Simulation summary

ωB97X-D3(BJ) run on entrance-channel complex of the gas-phase Nb(CH3)3Cl2 + SiH3N(CH3)2 → Nb(N(CH3)2)(CH3)3Cl + SiH3Cl exchange reaction, multiplicity = 1 finished: entropy relative to the separated reactants at 298 K and 1 bar = -211.0 J/(mol K), Hirshfeld fragment charge (first reactant) = -0.13 e
G0W0@ωB97X-D3(BJ)//ωB97X-D3(BJ) run on gaseous InCl2(iPr-amd), name: dichloro(N,N'-diisopropylacetamidinato)indium (remark: not checked against measurements) finished: ionization energy of occupied level 32, counted from the highest, degenerate levels grouped = 29.8 eV
r2SCAN with HSE06 band edges run on rhombohedral barium titanium oxide, vanadium-on-Ti substitution (remark: this method missed its lab check on levels) finished: zero-phonon energy for hole capture at a centre of charge 0 = 2.52 eV, lattice reorganization energy λ (h⁺ capture, initial q = 0) = 1.07 eV, mean energy of the phonons coupled to hole capture by a centre of charge 0 = 66 meV, lower bound on the HR factor for hole capture at charge 0 = 16.1, classical hole capture barrier (q = 0) = 0.50 eV, luminescence band width at 300 K for capture of a hole by the defect with charge 0 = 0.68 eV
LAK ΔSCF on r2SCAN geometries run on amorphous indium gallium zinc oxide with an atomic ratio of In:Ga:Zn = 2:1:3, Ga atom (neighbours O at 1.84, 1.87 and 1.88 Å; H at 1.55 Å; nearest metal Zn at 3.04 Å; 1.55 Å from the defect) at interstitial H (charge -1; as H on metal; nearest metals Ga at 1.6 Å, Zn at 1.9 Å, Zn at 3.1 Å, In at 3.2 Å and In at 3.3 Å) (remark: not checked against measurements; a learned potential made the glass; usually not the lowest form at this charge; includes a lasting rearrangement of the glass; without the cell's charged background, about 0.2 eV higher per unit of positive charge) finished: Ga 2p core-level shift (CLS) from the mean Ga binding energy in the pristine film = -0.24 eV
rev-vdW-DF2//r2SCAN+rVV10 run on LaCl3(10-10), reaction La* + 3 Cl* + 2 Hacnac(g) → La vacancy + LaCl(acnac)2(g) + 2 HCl(g) (acnac = 4-iminopent-2-en-2-olate) at a top La atom (originally bonded to 8 Cl), 1.96 nm^2 surface supercell (remark: r2SCAN+rVV10 missed its lab check on which materials etch) finished: ΔE_overall per atom removed = 4.42 eV
r²SCAN run on a-InGaO (In:Ga = 1:5), Ga atom (bonded to 4 O at 1.83 to 1.88 Å) (the higher in coupling of 2 such), defect-free, melt-quenched sample 6 (remark: such values missed their lab check; a learned potential made the glass) finished: gallium-71 quadrupolar coupling C_Q = 17.3 MHz, quadrupole asymmetry parameter η = 0.06
RPBE//rev-vdW-DF2 run on reaction CH3* → CH2* + H* on Si-terminated CoSi2(111) precovered with 5.4 CH3 per nm², cell cross-section 1.12 nm^2 (remark: the surface itself rearranges; counts from the reactant's rearranged layer) finished: reverse activation barrier from the separately adsorbed products = 0.66 eV, change in transition-state energy from the clean surface, with both energies relative to the gas = 0.11 eV
r²SCAN run on a-GaZnO (Ga:Zn = 1:1), O atom (bonded to 2 Ga and 1 Zn; 3.38 Å from the defect) at an O vacancy (charge +2; the missing O was bonded to 1 Ga and 2 Zn; nearest metals Zn at 2.5 Å, Zn at 2.5 Å, Ga at 2.8 Å, Ga at 3.1 Å and Ga at 3.4 Å) (remark: not checked against measurements; a learned potential made the glass; includes a lasting rearrangement of the glass; without the cell's charged background, about 0.2 eV higher per unit of positive charge; with the core hole its sign may differ) finished: initial-state oxygen 1s core-electron binding energy minus its mean value in the film without defects = 0.02 eV, ΔE_B(O 1s, initial state) with respect to the same site in the defect-free cell = -0.09 eV
HISS run on Ga_Si near the SiO2/Al0.25Ga0.75N polar-face interfaces, a-SiO2/Al0.25Ga0.75N(000-1) N-face, interface 2, 5.8 Å into the a-SiO2, site bonded to 4 O (remark: one site in one model; a metastable level in HSE06; includes a wider rearrangement of the stack; involves a charge at which the stack's own anions bond to each other; not converged with the cell's size; the same calculation in HSE06 missed its lab check) finished: energy of the +2/0 transition level relative to the valence-band edge of Al0.25Ga0.75N = 1.11 eV
r2SCAN+rVV10 run on (01-12) surface of α-AlF3 at its hexacoordinate site, reaction Al* + DME(g) → Al(DME)* (DME = 1,2-dimethoxyethane) at a top Al atom (originally bonded to 6 F), 1.92 nm^2 surface supercell (remark: not checked against measurements) finished: ΔE_uptake of the ligand = -2.76 eV
rev-vdW-DF2 run on pristine Mo(110) slab, band of the C-H stretch of CH2 bonded to C and two Mo (the lower in wavenumber of 2 such; one mode per cell) at the reacting site after the step Et* → CH2=CH2* + H* (earlier: Et is adsorbed alone), supercell cross-section 1.1 nm² (remark: not checked against measurements; the product may have lower forms) finished: surface-normal component of the infrared intensity per cell = 0.1 km/mol
RPBE//rev-vdW-DF2 run on reaction AlH2(EtCp)* → AlH(EtCp)* + H* on Al/Ru-terminated RuAl(110) (remark: this method puts whole depositions too far uphill; an adsorbate's ring lies on the surface, and has nearly left its metal) finished: reaction energy for separately adsorbed reactants and products = 0.08 eV